Compound & Space group & System & Functional & Remark & Result \\
\hline
a-MgAl$_2$O$_4$ & - & reaction Mg-O + HF → Mg-F + H-O of one molecule with one Mg-O bond, single 2.01 Å bond chosen for low E$_{TS}$, 5 O around the attacked Mg, 2 Al and 1 Mg around the leaving O, whose other bonds make 98° and 151° with this one & r2SCAN+rVV10 & not checked against measurements; a learned potential made the glass; other bonds change too; the search is unsure in glasses with a metal & energy of the pre-reaction complex relative to the gas-phase molecule and the bare glass -0.62 eV \\
zinc blende ZnO with Mn on 16.7% of the cation sites & - & stress-free, one quasi-random Zn40Mn8O48 cell & r2SCAN+rVV10 & an electronic state is unsure & Bader charge of Zn (average) 1.28 e; Bader charge of Mn (average) 1.43 e; Bader charge of O (average) -1.30 e \\
GaAs & F-43m & O on As's site at the Ga core of the perfect 60° dislocation, Burgers vector 1/2⟨110⟩, line along ⟨110⟩, glide plane (111), core structure: glide set, with a 5/7 ring and a single period, one defect per 16.0 Å of line & r2SCAN & this method missed its lab check in Si; includes the potential of a charged line, which depends on the cell & binding energy to the dislocation (positive = attractive) for a mid-gap Fermi level, charge state -1 at the core and +1 in the bulk 1.58 eV; defect–dislocation interaction energy at defect charge q = +1, with attraction counted as positive 1.01 eV; defect–dislocation interaction energy at defect charge q = -1, with attraction counted as positive 2.07 eV \\
bare RuAl(110) & - & ordered monolayer of the phosphonic acid C6H7O3P (R-PO(OH)2 → RPO3* + H2, R = phenyl), 3.19 molecules per nm², 2 per cell & optB88-vdW on rev-vdW-DF2 geometries & not checked against measurements; r2SCAN+rVV10's magnetism here may be an artefact; the molecules pull a cation off the surface, and may etch it & grafting energy per molecule from the vapour onto the ungrafted surface (favourable when negative) -3.23 eV \\
gaseous RhH2F(CO)3 & - & - & ωB97X-D3(BJ) & - & molecular dipole moment 4.42 D \\
GaN & - & Mn$_\text{Ga}$–O$_\text{N}$ center, charge +1, spin 2, about Cs symmetry, nucleus: Ga with 4 N at 1.94 to 1.95 Å, 3.11 Å from the atom with the most spin, mean of 2 alike & r2SCAN on HSE06 geometries & - & ⁶⁹Ga quadrupolar coupling constant C$_Q$ 4.87 MHz; integrated spin magnetization in the atom's Voronoi volume 0.012 electrons \\
V_N–S complex near the SiO$_2$/polar GaN interface & - & depth 1.3 Å in the GaN, Ga-polar (0001) face against SiO$_2$, interface 1 & HSE06 & one site in one model; this method missed its lab check & energy of the 0/-1 transition level relative to the valence-band edge of GaN 3.19 eV \\
amorphous Al$_2$O$_3$/amorphous InGaZnO$_4$ heterostructure & - & In atom (bonded to 5 O at 2.04 to 2.32 Å; 3.2 Å from the defect's centre; 0.9 Å into the amorphous InGaZnO4 from the interface) at an O vacancy with added N (charge +4; spin moment 1 μB; 3.4 Å into the amorphous InGaZnO4 from the interface) in a stack & r2SCAN ΔSCF on HSE06 geometries & atoms' shifts narrowly missed their lab check; one small model of the interface; the mean of any spin-split line; includes a wider rearrangement of the stack; an unsure alignment; atoms move off their sites; the defect has rebonded away from its first site & E$_B$(In 3d, with defect) − E$_B$(In 3d, same atom without defect) 0.56 eV \\
tetragonal SrTiO$_3$ & I4/mcm & Pd$_\text{Ti}$ defect, charge -2, spin 1, about Ci symmetry, nucleus: Pd with 6 O at 2.12 Å, part of the defect and with the most spin & DD-PBE0 on HSE06 geometries & some of the distortion may be the host's own & integrated spin magnetization in the atom's Voronoi volume 1.345 electrons \\
H-terminated Si(001)-(2×1) under +1.5% in-plane strain & - & neutral Te atom on Si's site, A = 2.44 nm² per surface cell & r2SCAN+rVV10 & this method missed its lab check; includes a rearrangement of the surface & segregation energy from layer 9 to layer 3 (beneath a dimer row), negative if favorable -0.10 eV \\
amorphous In-Ga-Zn oxide (In:Ga:Zn = 2:1:3) & - & O atom (neighbours Zn at 1.94 Å (which has 4 O), Ga at 2.01 Å (5 O), Zn at 2.12 Å (4 O), In at 2.33 Å (6 O); 3.14 Å from the defect) at an O vacancy (charge +2; the missing O was bonded to 2 Ga and 2 Zn; nearest metals Ga at 1.9 Å, Zn at 2.4 Å, Ga at 2.4 Å, Zn at 2.5 Å and Zn at 3.6 Å), 1 eV broadening, energy scale calibrated to ZnO's measured peak & r2SCAN with half a core hole & not checked against measurements; a learned potential made the glass; includes a lasting rearrangement of the glass & σ$_{peak}$ (O K-edge absorption, 1st of 3 peaks) 1.43 Mb; absolute height of the 2nd of 3 peaks in the oxygen K-edge absorption spectrum 0.75 Mb; σ$_{peak}$ (O K-edge XAS, peak 3 of 3) 0.51 Mb \\
galena (PbS) & Fm-3m & Sn$_\text{S}$ defect & HSE06 & a further charge may be stable; a lower state may be missing; this method missed its lab check & minimum stable charge state -2 e \\